Simulation summary

Calculations on an iron interstitial in V2AlC (vanadium aluminum carbide) (P6_3/mmc) with PBEsol on r2SCAN geometries (remark: not checked against measurements) yield a Fe defect formation energy (reference: elemental bulk Fe) of 2.90 eV.
Calculations on titanium-site scandium in AlNTi2 (P6_3/mmc) with RPBE on r2SCAN geometries (remark: not checked against measurements) yield a solution energy of Sc relative to bulk Sc and bulk Ti of 0.29 eV.
With PBEsol on r2SCAN geometries, we obtain for an interstitial Ti atom in organosilicate glass (SiCOH) with 25% CH2 bridges (+1 charge state, Fermi level at the middle of the gap, averaged over supercells using the most stable site in each) (remark: not checked against measurements; the glass is a bond-switching model) a solution energy with respect to elemental bulk Ti of 2.05 eV and a solution energy referenced to the isolated Ti atom of -3.78 eV.
With r2SCAN+rVV10, we obtain for one triplet O2 molecule in amorphous ZrO2 (at one cell's lowest site, centred 1.36 Å from the nearest atom of the undisturbed glass, closest contact O to Zr 2.32 Å) (remark: not checked against measurements; a learned potential made the glass; bonds of the glass change; the search can miss sites where the gas takes an electron or reacts; the gas is partly an ion, which semilocal DFT favours; some of the gas's spin passes to the glass) an incorporation energy E_inc (free-gas reference, negative means bound) of 0.83 eV and a ZPE correction to E_sol of 0.06 eV.
Calculations on nitrogen-site indium in TaN (tantalum mononitride) (P-62m) with DFT-r2SCAN (remark: not checked against measurements; may not be converged with the cell's size) yield a heat of solution of indium (references: bulk In, N2) of 12.14 eV.
Calculations on Al on Si's site in RuSi (Pm-3m) (rich limits set by the pure elements or spontaneous vacancies, ignoring other compounds) with optB86b-vdW on r2SCAN geometries (remark: not checked against measurements) yield a dissolution energy of Al from bulk Al (Ru-rich) of -1.26 eV and a dissolution energy of Al from bulk Al (Si-rich) of -0.66 eV.
With r2SCAN+rVV10 on r2SCAN geometries, we obtain for an extra W atom in amorphous Si3N4 (charge +3, Fermi level at mid-gap, mean over cells' lowest sites) (remark: not checked against measurements; a learned potential made the glass; the guest binds to a flaw of the glass in some cells; the glass settled further in some cells) a solution energy with respect to elemental bulk W of 5.08 eV and a solution energy referenced to the isolated W atom of -3.28 eV.
With RPBE on r2SCAN geometries, we obtain for molybdenum-site bismuth in MoSi2 (molybdenum disilicide) (I4/mmm) (remark: not checked against measurements; may not be converged with the cell's size) a solution energy of Bi relative to bulk Bi and bulk Mo of 7.67 eV.
Calculations on gold-site indium in AuAl2 (purple gold) (Fm-3m) (element-rich limits at μ_i = μ_i(pure element) or where a vacancy formation energy reaches zero, other compounds neglected) with PBEsol on r2SCAN geometries (remark: not checked against measurements) yield a dissolution energy of In from bulk In (Au-rich) of 2.26 eV and a dissolution energy of In from bulk In (Al-rich) of 0.90 eV.
With PBEsol on r2SCAN geometries, we obtain for a substitutional scandium dopant in Ru (ruthenium metal) (P6_3/mmc) (remark: not checked against measurements) a Sc defect formation energy (reference: elemental bulk Sc) of -0.24 eV.
Calculations on He at a vacancy trap on the Co sublattice of CoSi (cobalt monosilicide) (P2_13) (He surrounded by 7 Si and 6 Co, including the cost of creating the vacancy, relative to gas-phase He and pure elemental Co) with RPBE on rescaled r2SCAN geometries (remark: not checked against measurements) yield a dissolution energy neglecting zero-point vibrations of 3.59 eV and a solution energy including r2SCAN zero-point energy of 3.71 eV.
Calculations on a substitutional magnesium dopant in Re (rhenium) (P6_3/mmc) with RPBE on r2SCAN geometries (remark: not checked against measurements) yield a Mg defect formation energy (reference: elemental bulk Mg) of 1.49 eV.
Calculations on one Kr atom in amorphous-phase Nb2O5 (site of lowest insertion energy in one supercell, nearest atom of the unperturbed glass 2.6 Å from its center, tightest contact Kr–O 2.81 Å) with r2SCAN on r2SCAN+rVV10 geometries (remark: not checked against measurements; a learned potential made the glass) yield an incorporation energy E_inc (free-gas reference, negative means bound) of 0.88 eV.
With PBEsol on rescaled r2SCAN geometries, we obtain for F at a vacancy trap on the B sublattice of TaB2 (tantalum diboride) (P6/mmm) (F neighboring 1 B, incl. B vacancy formation, μ_F from F2(g), μ_B from pure B) (remark: not checked against measurements; the real crystal is probably full of vacancies, unlike this ideal one) a dissolution energy neglecting zero-point vibrations of 1.28 eV and a solution energy including r2SCAN zero-point energy of 1.33 eV.
Calculations on carbon-site antimony in TaC (tantalum monocarbide) (Fm-3m) (element-rich limits at μ_i = μ_i(pure element) or where a vacancy formation energy reaches zero, other compounds neglected) with RPBE on r2SCAN geometries (remark: not checked against measurements; may not be converged with the cell's size) yield a dissolution energy of Sb from bulk Sb (Ta-rich) of 7.82 eV and a dissolution energy of Sb from bulk Sb (C-rich) of 8.23 eV.
With RPBE on r2SCAN geometries, we obtain for niobium-site iridium in Nb2N (diniobium nitride) (P-31m) (element-rich limits at μ_i = μ_i(pure element) or where a vacancy formation energy reaches zero, other compounds neglected) (remark: not checked against measurements) a dissolution energy of Ir from bulk Ir (Nb-rich) of 2.54 eV and a dissolution energy of Ir from bulk Ir (N-rich) of 1.32 eV.